Simulation summary

With SCAN+rVV10, we obtain for MgV2O2F8 in C2/m, No. 12 (remark: doubtful) a directionally averaged hole effective mass (harmonic mean) of 6.974 m0.
With DFT (LDA), we obtain for Y2Tl2SSe3 in P3m1, No. 156 a directionally averaged hole effective mass (harmonic mean) of 0.285 m0.
Calculations on KNa2H3 in Immm, No. 71 with r²SCAN+D3(BJ) (remark: doubtful) yield a directionally averaged hole effective mass (harmonic mean) of 1.901 m0.
With DFT (r2SCAN), we obtain for Y2ScGaN4 in R3m, No. 160 a directionally averaged hole effective mass (harmonic mean) of 0.617 m0.
Calculations on ZnCd2Te3 in Cmc2_1, No. 36 with AM05 yield a directionally averaged hole effective mass (harmonic mean) of 0.193 m0 and an energy relative to the composition-weighted average of ZnTe and CdTe in their P63mc forms of 2.626 meV/atom.
Calculations on MgHfIrIn in F-43m, No. 216 with rSCAN yield a directionally averaged hole effective mass (harmonic mean) of 0.545 m0.
With DFT (PBEsol), we obtain for Be2Cd4SeTe5 in P3m1, No. 156 a directionally averaged hole effective mass (harmonic mean) of 0.232 m0.
With r²SCAN+D3(BJ), we obtain for CuCNSe in P6_3mc, No. 186 a directionally averaged hole effective mass (harmonic mean) of 0.566 m0.
With r²SCAN+D3(BJ)-ATM, we obtain for Ga5As4Sb in I-4m2 a directionally averaged hole effective mass (harmonic mean) of 0.106 m0.
With DFT (r2SCAN), we obtain for Cd2BiSbO6 in R-3, No. 148 a directionally averaged hole effective mass (harmonic mean) of 1.025 m0.
With LAK, we obtain for ScAgSSe in R3m, No. 160 a directionally averaged hole effective mass (harmonic mean) of 0.476 m0.
With optB86b-vdW, we obtain for K2Ag2ThS4 in C2/m, No. 12 (remark: doubtful) a directionally averaged hole effective mass (harmonic mean) of 0.842 m0.